Computed values

formula & symmetry & functional & result \\
\hline
Ag$_{3}$Cu$_{3}$Sn$_{2}$ intermetallic & No. 160 & DFT-PBEsol & near-Fermi-level density of states (DOS, window half-width ≈ 0.2 eV) 0.228 states/eV per atom \\
ScCu$_{2}$ intermetallic & No. 139 & DFT-r2SCAN & near-Fermi-level density of states (DOS, window half-width ≈ 0.2 eV) 0.346 states/eV per atom; mean Fermi speed 5.420 10⁵ m/s \\